{"compound": "triclinic FeRbCsCl4", "space_group": "P-1, triclinic", "method": "r²SCAN+U+rVV10", "mean net atomic charge of Cs from Bader analysis [e]": 0.88, "mean net atomic charge of Rb from Bader analysis [e]": 0.86, "mean net atomic charge of Fe from Bader analysis [e]": 1.28, "mean net atomic charge of Cl from Bader analysis [e]": -0.76}
{"compound": "rhombohedral AlGa2Pt4Mg", "space_group": "R-3m, rhombohedral", "method": "r2SCAN meta-GGA", "mean net atomic charge of Mg from Bader analysis [e]": 1.65, "mean net atomic charge of Pt from Bader analysis [e]": -1.34, "mean net atomic charge of Ga from Bader analysis [e]": 0.73, "mean net atomic charge of Al from Bader analysis [e]": 2.24}
{"compound": "Ag2Te2Se3", "space_group": "P-1", "method": "r²SCAN+rVV10", "mean net atomic charge of Ag from Bader analysis [e]": 0.33, "mean net atomic charge of Te from Bader analysis [e]": 0.32, "mean net atomic charge of Se from Bader analysis [e]": -0.44}
{"compound": "cubic Al6Sr4PoO12", "space_group": "I-43m, cubic", "method": "r2SCAN meta-GGA", "mean net atomic charge of Sr from Bader analysis [e]": 1.63, "mean net atomic charge of Al from Bader analysis [e]": 2.57, "mean net atomic charge of Po from Bader analysis [e]": -1.47, "mean net atomic charge of O from Bader analysis [e]": -1.70}
{"compound": "GdOs2Si2", "space_group": "I4/mmm", "method": "r2SCAN meta-GGA", "mean net atomic charge of Gd from Bader analysis [e]": 1.68, "mean net atomic charge of Os from Bader analysis [e]": -1.50, "mean net atomic charge of Si from Bader analysis [e]": 0.66}
{"compound": "tetragonal Cr4Mo", "space_group": "I4/m, tetragonal", "method": "r2SCAN meta-GGA", "mean net atomic charge of Mo from Bader analysis [e]": -0.44, "mean net atomic charge of Cr from Bader analysis [e]": 0.11}
{"compound": "C36H24Cl4N2O8", "space_group": "P-1", "method": "r²SCAN+rVV10", "mean net atomic charge of C from Bader analysis [e]": 0.25, "mean net atomic charge of H from Bader analysis [e]": 0.19, "mean net atomic charge of O from Bader analysis [e]": -1.25, "mean net atomic charge of N from Bader analysis [e]": -1.39, "mean net atomic charge of Cl from Bader analysis [e]": -0.21}
{"compound": "orthorhombic Sn2YTe4", "space_group": "Cmcm, orthorhombic", "method": "r²SCAN+rVV10", "mean net atomic charge of Y from Bader analysis [e]": 1.83, "mean net atomic charge of Sn from Bader analysis [e]": 0.77, "mean net atomic charge of Te from Bader analysis [e]": -0.84}
{"compound": "cubic In4Au4Ba3", "space_group": "I-43m, cubic", "method": "r2SCAN meta-GGA", "mean net atomic charge of Ba from Bader analysis [e]": 1.29, "mean net atomic charge of Au from Bader analysis [e]": -1.25, "mean net atomic charge of In from Bader analysis [e]": 0.28}
{"compound": "Cu2AlBr6", "space_group": "C2/m", "method": "r²SCAN+U+rVV10", "mean net atomic charge of Cu from Bader analysis [e]": 0.66, "mean net atomic charge of Al from Bader analysis [e]": 2.35, "mean net atomic charge of Br from Bader analysis [e]": -0.61}
{"compound": "tetragonal Ag2CaF8", "space_group": "I422, tetragonal", "method": "r2SCAN meta-GGA", "mean net atomic charge of Ag from Bader analysis [e]": 1.55, "mean net atomic charge of Ca from Bader analysis [e]": 1.72, "mean net atomic charge of F from Bader analysis [e]": -0.60}
{"compound": "triclinic Al2MnCa2Si4BO16", "space_group": "P-1, triclinic", "method": "r²SCAN+U", "mean net atomic charge of Ca from Bader analysis [e]": 1.65, "mean net atomic charge of Mn from Bader analysis [e]": 1.57, "mean net atomic charge of Al from Bader analysis [e]": 2.60, "mean net atomic charge of Si from Bader analysis [e]": 3.33, "mean net atomic charge of B from Bader analysis [e]": 2.44, "mean net atomic charge of O from Bader analysis [e]": -1.61}
{"compound": "trigonal Cd2LiK3F9", "space_group": "P-3m1, trigonal", "method": "r2SCAN meta-GGA", "mean net atomic charge of K from Bader analysis [e]": 0.91, "mean net atomic charge of Li from Bader analysis [e]": 0.92, "mean net atomic charge of Cd from Bader analysis [e]": 1.57, "mean net atomic charge of F from Bader analysis [e]": -0.75}
{"compound": "monoclinic C9H5FN2O3", "space_group": "P2_1/c, monoclinic", "method": "r²SCAN+rVV10", "mean net atomic charge of C from Bader analysis [e]": 0.24, "mean net atomic charge of H from Bader analysis [e]": 0.11, "mean net atomic charge of O from Bader analysis [e]": -0.59, "mean net atomic charge of N from Bader analysis [e]": -0.12, "mean net atomic charge of F from Bader analysis [e]": -0.69}
{"compound": "TlBa2(OH)7", "space_group": "C2/c", "method": "r2SCAN meta-GGA", "mean net atomic charge of Tl from Bader analysis [e]": 1.63, "mean net atomic charge of Ba from Bader analysis [e]": 1.66, "mean net atomic charge of O from Bader analysis [e]": -1.27, "mean net atomic charge of H from Bader analysis [e]": 0.56}
{"compound": "tetragonal Al2Ga5", "space_group": "P4/mbm, tetragonal", "method": "r2SCAN meta-GGA", "mean net atomic charge of Ga from Bader analysis [e]": -0.31, "mean net atomic charge of Al from Bader analysis [e]": 0.78}
{"compound": "TbPd2Si", "space_group": "Pnma", "method": "r2SCAN meta-GGA", "mean net atomic charge of Tb from Bader analysis [e]": 1.65, "mean net atomic charge of Pd from Bader analysis [e]": -0.85, "mean net atomic charge of Si from Bader analysis [e]": 0.05}
{"compound": "hexagonal Sn2Ir3Ba", "space_group": "P6/mmm, hexagonal", "method": "r2SCAN meta-GGA", "mean net atomic charge of Ba from Bader analysis [e]": 1.31, "mean net atomic charge of Ir from Bader analysis [e]": -0.88, "mean net atomic charge of Sn from Bader analysis [e]": 0.67}
{"compound": "Nb5Ni", "space_group": "Cmmm", "method": "r2SCAN meta-GGA", "mean net atomic charge of Nb from Bader analysis [e]": 0.19, "mean net atomic charge of Ni from Bader analysis [e]": -0.94}
{"compound": "monoclinic ZnB2F8", "space_group": "C2/c, monoclinic", "method": "r²SCAN+rVV10", "mean net atomic charge of Zn from Bader analysis [e]": 1.55, "mean net atomic charge of B from Bader analysis [e]": 2.52, "mean net atomic charge of F from Bader analysis [e]": -0.82}
{"compound": "monoclinic IrCu5Cl12", "space_group": "C2/m, monoclinic", "method": "r²SCAN+U+rVV10", "mean net atomic charge of Cu from Bader analysis [e]": 0.94, "mean net atomic charge of Ir from Bader analysis [e]": 1.07, "mean net atomic charge of Cl from Bader analysis [e]": -0.48}
{"compound": "tetragonal SnPd5Y", "space_group": "P4/mmm, tetragonal", "method": "r2SCAN meta-GGA", "mean net atomic charge of Y from Bader analysis [e]": 1.74, "mean net atomic charge of Pd from Bader analysis [e]": -0.50, "mean net atomic charge of Sn from Bader analysis [e]": 0.76}
{"compound": "hexagonal GaTi5Ge3", "space_group": "P6_3/mcm, hexagonal", "method": "r2SCAN meta-GGA", "mean net atomic charge of Ti from Bader analysis [e]": 1.15, "mean net atomic charge of Ga from Bader analysis [e]": -0.94, "mean net atomic charge of Ge from Bader analysis [e]": -1.60}
{"compound": "Ba6IrPt2Au", "space_group": "R3", "method": "r2SCAN meta-GGA", "mean net atomic charge of Ba from Bader analysis [e]": 1.08, "mean net atomic charge of Ir from Bader analysis [e]": -1.92, "mean net atomic charge of Pt from Bader analysis [e]": -1.64, "mean net atomic charge of Au from Bader analysis [e]": -1.30}